Calculated properties

We ran DFT-r2SCAN on Ni1 Ta1 Ti1 (Fddd) and found that its computed energy gap including spin-orbit interaction is 0.00 eV.

We ran DFT-r2SCAN on rhodium diantimonide (Pnnm) (remark: metallic, and in good metals electrons carry most of the heat) and found that its Pugh's ductility index (B/G) is 1.80, its speed of longitudinal sound waves is 4.77 km s⁻¹, its transverse elastic wave velocity vt is 2.69 km s⁻¹, its mean sound velocity vm is 2.99 km s⁻¹, its θ_Debye is 317 K and its theoretical minimum κL is 0.71 W m-1 K-1.

We ran r²SCAN+U shifted to the HSE06 gap on Mg1 O10 P2 V2 (C2/m) and found that its threshold energy for direct absorption of 1 per micrometer is 3.82 eV, its computed absorption edge offset above Eg is 0.09 eV, its threshold energy for direct absorption of 10 per micrometer is 6.59 eV, its α at 589 nm (direct transitions only) is 0.00 per μm and its ideal solar cell efficiency η (thickness L = 0.5 μm, direct absorption) is 0.2 %.

When Ga3 Ir2 Sc3 (P-62m) is calculated with DFT-r2SCAN, the ε″ (interband, 0.5 eV) is 145, the ε″ (interband, 0.75 eV) is 86, the ε″ (interband, 1 eV) is 48, the ε″ (interband, 1.25 eV) is 35, the ε″ (interband, 1.5 eV) is 23 and the ε″ (interband, 2 eV) is 16.

We ran DFT-r2SCAN on Co5 Ir3 (Cmmm) and found that its Co 3d PDOS at EF (states/eV/Co atom) is 0.79 and its Ir 5d PDOS at EF (states/eV/Ir atom) is 0.67.

When C12H8FeN4S2 (C2/c) is calculated with r²SCAN+rVV10, the m*h,∥c is 1.1 m_e and the hole effective mass along the b axis is 8.5 m_e.

When Cs1 F2 H1 Sr1 (P4/mmm) is calculated with r²SCAN shifted to the HSE06 gap, the threshold energy for direct absorption of 1 per micrometer is 5.25 eV, the computed absorption edge offset above Eg is 0.22 eV, the threshold energy for direct absorption of 10 per micrometer is 5.57 eV, the α at 589 nm (direct transitions only) is 0.00 per μm and the ideal solar cell efficiency η (thickness L = 0.5 μm, direct absorption) is 0.0 %.

When Dy2 N4 Np1 (Pbam) is calculated with DFT-r2SCAN, the electron effective mass along [001] is 0.87 m_e, the conduction-band effective mass along a is 0.90 m_e and the b-axis electron effective mass is 8.7 m_e.

We ran r²SCAN+rVV10 on C36H28N2NiO2 (P-1) and found that its m*h,∥c is 3.3 m_e and its effective hole mass along a direction 14 degrees from the crystallographic b axis is 20 m_e.

We ran DFT-r2SCAN on V4Cr (R-3m) and found that its ε′(633 nm) is 2.6 and its imaginary part of the dielectric function at 633 nm is 23.

We ran DFT-r2SCAN on As2 Ba1 Cu1 Mn1 (I-4m2) and found that its unscreened plasma energy of the conduction electrons is 3.06 eV, its lowest of the three principal unscreened plasma energies is 2.52 eV, its lowest plasmon frequency is 12.93 eV, its αs (opaque sample) is 64 %, its VLT (10 nm film) is 46 % and its hyperbolic bandwidth is 0.00 eV.

When Cs2 Hf1 O12 U3 (R-3m) is calculated with DFT-r2SCAN, the n-type DOS effective mass is 15 m_e, the effective density of states in the conduction band at room temperature is 1.5e+21 cm⁻³, the energy offset of the second conduction band from the first is 0.01 eV, the effective hole mass is 2.2 m_e, the valence-band density-of-states effective mass is 5.0 m_e and the effective density of states in the valence band at room temperature is 2.8e+20 cm⁻³.

We ran DFT-r2SCAN on In1 Rh4 Sn1 Zn2 (P4/mmm) and found that its D(EF) is 0.16 per eV per atom.

When C3H7N2O4PS (P21/c) is calculated with DFT-HSE06, the computed bandgap is 4.76 eV.

We ran DFT-r2SCAN on Mn4 P2 Zr1 (P42/mnm) and found that its D(EF) is 0.67 per eV per atom.

We ran r²SCAN+U+rVV10 on dirubidium chromium tetrachloride (Cmce) and found that its effective density of states in the valence band at room temperature is 2.9e+20 cm⁻³, its E(VB) − E(VB−1) in the spin channel of the valence-band maximum is 0.20 eV and its energy distance to the opposite-spin VBM is 2.64 eV.

When Al2 Ca2 La1 Ni4 (C2/m) is calculated with DFT-r2SCAN, the zz component of the Ca electric-field-gradient tensor in its principal axis system is -2.09 ×10²¹ V/m², the quadrupole asymmetry parameter for calcium is 0.66, the unsigned quadrupole coupling constant (QCC) of Ca is 2.06 MHz, the position of the highest-frequency peak in the calcium NQR spectrum is 0.422 MHz, the zz component of the La electric-field-gradient tensor in its principal axis system is -14.3 ×10²¹ V/m² and the quadrupole asymmetry parameter for lanthanum is 0.27.

When Pt1 S2 V1 (R-3m) is calculated with DFT-r2SCAN, the average partial charge on platinum by Bader partitioning is 0.11 e, the average partial charge on vanadium by Bader partitioning is 1.44 e and the average partial charge on sulfur by Bader partitioning is -0.77 e.

We ran DFT-r2SCAN on Ru1 Ta3 Ti2 (P63/mmc) and found that its volume is 17.8 A^3/atom.

We ran DFT-r2SCAN on Al1 Fe5 (P4/mmm) and found that its volume is 12.0 A^3/atom.

When Ga6 La1 Y2 (P6/mmm) is calculated with DFT-r2SCAN, the enthalpy of formation is -0.78 eV per atom.

When Mo1 Pt2 Ti1 (P4/mmm) is calculated with DFT-r2SCAN, the Ti 3d orbital occupancy per atom is 2.8, the occupied Ti 3d band centre relative to EF is -2.14 eV, the Mo 4d orbital occupancy per atom is 5.3, the occupied Mo 4d band centre relative to EF is -2.45 eV, the Pt 5d orbital occupancy per atom is 8.8 and the occupied Pt 5d band centre relative to EF is -4.28 eV.

When Ra2CmSbO6 (Fm-3m) is calculated with DFT-r2SCAN, the M_tot is 0.00 μB per formula unit.

When Tl3(HSeO4)(SeO4) (Cm) is calculated with DFT-HSE06, the computed smallest valence-to-conduction band separation at the same k-point is 4.89 eV, the computed energy gap including spin-orbit interaction is 4.69 eV and the computed lowest direct bandgap including spin-orbit interaction is 4.69 eV.

We ran r²SCAN+rVV10 on RhGeSe4 (C2/m) and found that its Drude plasma frequency is 3.00 eV, its rms band velocity at the Fermi level is 3.99 ×10⁵ m/s, its resistivity–mean free path product (ρλ) is 23.9 ×10⁻¹⁶ Ω m², its lowest Drude plasma frequency is 1.87 eV, its maximum plasma energy ħω_p is 3.59 eV and its resistivity–mean free path product along the best axis is 16.5 ×10⁻¹⁶ Ω m².

When Cl5 Mg1 Mn1 Tl1 (C2/c) is calculated with r²SCAN+U+rVV10, the enthalpy of formation is -1.67 eV per atom.

When Fe8 Mn1 Ta3 (R3m) is calculated with DFT-r2SCAN, the Ta 5d orbital occupancy per atom is 4.1, the occupied Ta 5d band centre relative to EF is -2.73 eV, the Mn 3d orbital occupancy per atom is 5.6, the occupied Mn 3d band centre relative to EF is -2.53 eV, the Fe 3d orbital occupancy per atom is 6.8 and the occupied Fe 3d band centre relative to EF is -2.68 eV.

When Br2 Pd2 Se1 (I41/amd) is calculated with DFT-HSE06, the computed smallest valence-to-conduction band separation at the same k-point is 2.02 eV and the computed energy gap including spin-orbit interaction is 1.53 eV.

We ran DFT-r2SCAN on H7 Li1 Mg2 Os1 (P63/mmc) and found that its zz component of the Li electric-field-gradient tensor in its principal axis system is -0.27 ×10²¹ V/m², its quadrupole asymmetry parameter for lithium is 0.00, its unsigned quadrupole coupling constant (QCC) of Li is 0.265 MHz, its position of the highest-frequency peak in the lithium NQR spectrum is 0.133 MHz, its zz component of the Mg electric-field-gradient tensor in its principal axis system is -0.39 ×10²¹ V/m² and its quadrupole asymmetry parameter for magnesium is 0.00.

We ran r²SCAN+rVV10 on C30H16Cl2CuN4O4 (P-1) and found that its zz component of the Cu electric-field-gradient tensor in its principal axis system is -9.59 ×10²¹ V/m², its quadrupole asymmetry parameter for copper is 0.04, its unsigned quadrupole coupling constant (QCC) of Cu is 51.0 MHz, its position of the highest-frequency peak in the copper NQR spectrum is 25.5 MHz, its zz component of the Cl electric-field-gradient tensor in its principal axis system is 14.5 ×10²¹ V/m² and its quadrupole asymmetry parameter for chlorine is 0.13.

When B8 Cr3 V9 (P2/m) is calculated with DFT-r2SCAN, the average volume of vanadium atoms by Bader partitioning is 8.9 Å3, the average volume of chromium atoms by Bader partitioning is 10.7 Å3 and the average volume of boron atoms by Bader partitioning is 9.7 Å3.

We ran DFT-r2SCAN on Ga2 Rh1 Ru1 (Fm-3m) and found that its Ga 4p orbital occupancy per atom is 2.0 and its occupied Ga 4p band centre relative to EF is -4.28 eV.